Within RPBE ΔSCF on r²SCAN+rVV10 geometries, a surface Ti atom (bonded to 5 N, and to C of the adsorbate; 0.1 Å below the adsorbate-free surface's top heavy atom) beside intact adsorbed CH2 on TiN(100) (clean surface) (θ = 0.86 nm⁻²) (remark: its lab check passed, but had no case like this) is found to have a ΔBE(Ti 2p3/2) vs. the substrate peak of 0.11 eV.